First-principles data

Formula, Method, Remark, Result
Si jump along O-Si⁴⁺-O around site 1 of the -3.0%-strained Si(001)/SiO2 interface model B (Si-O-Si bond angles of 123° and 150°), PET-MAD (a learned potential), -, energy of formation relative to the atom in the silicon crystal 4.31 eV; site energy difference (final site minus initial site) -0.924 eV
(31-40) grain boundary in Ru with C at interstitial site 2 and vacancies at both the expanded site and the compressed site, PET-MAD (a learned potential), -, average segregation energy per defect -0.827 eV; grain-boundary energy γGB 2.33 J m⁻²; GB expansion eGB 0.710 Å
substitutional S on Ge site 3 (2 Ti and 4 Ge neighbors) in layer 1 of the a-Ti0.50Ge0.50/Ge interface (sample 2), "PET-MAD (a learned potential, unrelaxed)", -, segregation energy E_seg from the bulk -1.30 eV
"Ge jump along Si(0)-Si(2+)-O in model A of the SiO2/Si(001) interface (entry 40, Si-Si bond length 2.36 Å, Si-O-Si bond angle 144°) at an applied strain of +0.6%", PET-MAD (a learned potential), -, site energy difference (final site minus initial site) -0.491 eV; migration barrier Em 0.935 eV
"oxygen on Zr(0001), after 30 L of O2 at 300 K", kinetic Monte Carlo on the mean of r²SCAN and BEEF-vdW, a bulk oxide is more stable, oxygen coverage 0.89 ML
Ru (10-13) grain boundary with C at interstitial sites 1 and 3 and O at interstitial site 2, "LDA (SIESTA, unrelaxed, minimal basis)", -, specific resistance AR 0.5492 fΩ m²
Σ27(115) grain boundary in Cu (second configuration), PET-MAD (a learned potential), -, GB expansion eGB 0.329 Å
oxygen on -3%-strained Be_ML/Cu/Ni(111), PET-MAD (a learned potential), -, O chemisorption energy at 1/4 ML -5.25 eV; differential O adsorption energy from 1/4 to 1/2 ML -5.75 eV; differential O chemisorption energy (1/2 → 1 ML) -5.04 eV; ω⊥ of adsorbed O at θ = 1/4 ML 436 cm⁻¹
O/Ag(1 ML)/Au(111) (ε = -2%), PET-MAD (a learned potential), -, O chemisorption energy at 1/4 ML -1.32 eV; differential O adsorption energy from 1/4 to 1/2 ML -0.0947 eV; differential O chemisorption energy (1/2 → 1 ML) 1.16 eV; ω⊥ of adsorbed O at θ = 1/4 ML 394 cm⁻¹
"boron dopant at void site 1, surrounded by 2 Ti and 4 Si atoms, in an amorphous Ti0.50Si0.50 contact layer on silicon (wide sample 8)", "a tunnelling model on r²SCAN (VASP, relaxed)", -, decimal logarithm of the specific contact resistivity in ohm cm² -8.96
Σ27(115) grain boundary in Rh with F for its roomy atom and Cl for its tight atom, PET-MAD (a learned potential), -, average segregation energy per defect -1.25 eV; grain-boundary energy γGB -0.871 J m⁻²; GB expansion eGB 1.90 Å
Pt migration in amorphous SiO2 (model F) along Si⁴⁺-O-Si⁴⁺ bridge 16 (Si-O-Si angle 126°), PET-MAD (a learned potential), -, energy of formation relative to the atom in the silicon crystal 4.46 eV; site energy difference (final site minus initial site) -0.793 eV
"C jump across site 40 (∠Si–O–Si = 159°) in Si(111)/SiO2 interface model A along C–C–C (C substituting for Si³⁺, O and Si⁴⁺, in that order)", HSE06, -, site energy difference (final site minus initial site) -0.00110 eV; migration barrier Em 0.0098 eV
(10-12) grain-boundary interface in ruthenium, PET-MAD (a learned potential), -, grain-boundary energy γGB 0.738 J m⁻²; GB expansion eGB 0.0822 Å
"indium incorporated on the silicon site surrounded by 3 Ti, 2 Ge and 1 Si (plane 1, site 1) in sample 3 of Si0.5Ge0.5 contacted with amorphous Ti0.62(Si,Ge)0.38", r2SCAN, -, volume change on adding the dopant 7.97 Å^3; remaining energy difference once the dopant is removed 0.00015 eV; absolute value of the volume change that persists after the dopant is removed 0.25 Å^3
"single P atom hopping along the O-Si⁴⁺-O unit at site 5, with Si-O-Si bond angles of 129° and 154°, in model C of the SiO2/Si(110) interface", PET-MAD (a learned potential), -, energy of formation relative to the atom in the silicon crystal 4.07 eV; site energy difference (final site minus initial site) -0.390 eV
"Ga substituting for Ge in the amorphous Ti0.50(Si,Ge)0.50 contact film on Si0.5Ge0.5 (site 17 with 5 Ti, 1 Ge and 3 Si neighbors, wide sample 3)", "PET-MAD (a learned potential, unrelaxed)", -, segregation energy E_seg from the bulk 0.141 eV
oxidative addition of the H3Si–SiH3 bond to Al(SH), ωB97M-V (Psi4), -, net energy change from reactants to products -78.96 kJ mol⁻¹; singlet–triplet splitting of the attacking species 256.76 kJ mol⁻¹
oxygen adsorbed on Al(111) strained by -3%, the mean of r²SCAN and BEEF-vdW, -, O chemisorption energy at 1/4 ML -4.37 eV; differential O adsorption energy from 1/4 to 1/2 ML -4.50 eV; differential O chemisorption energy (1/2 → 1 ML) -4.85 eV; work function change at 1/4 ML 0.06 eV; ω⊥ of adsorbed O at θ = 1/4 ML 404 cm⁻¹; ΔE_swap of the top two layers with O adsorbed 0.00 eV atom⁻¹
"O hopping along Si³⁺-O-Si⁴⁺ at a thick Si(001)/SiO2 interface, model F (across 7: Si-O-Si 132°)", PET-MAD (a learned potential), -, site energy difference (final site minus initial site) 0.000 eV; migration barrier Em 0.862 eV
Σ3(111) grain boundary in Co with a vacancy at the compressed site (6-fold supercell), r2SCAN, -, average segregation energy per defect 0.00719 eV; grain-boundary energy γGB 1.03 J m⁻²; GB expansion eGB 0.271 Å; specific resistance AR 0.3712 fΩ m²
"C-doped W Σ3(112) grain boundary (interstitial site 1, 2-fold supercell)", PET-MAD (a learned potential), -, average segregation energy per defect -1.78 eV; GB expansion eGB 0.308 Å
"O/Pt(111) (ε = +2%, 300 L O2 dosed at 600 K)", kinetic Monte Carlo on the mean of r²SCAN and BEEF-vdW, -, oxygen coverage 0.21 ML
"substitutional B on Si site 1 (2 Ge and 2 Si neighbors) in layer 3 of the a-Ti0.50(Si,Ge)0.50/Si0.5Ge0.5 interface (sample 6)", "r²SCAN (VASP, relaxed)", -, segregation energy E_seg from the bulk -0.302 eV; electron barrier height shift 0.364 eV; volume change on adding the dopant -12.8 Å^3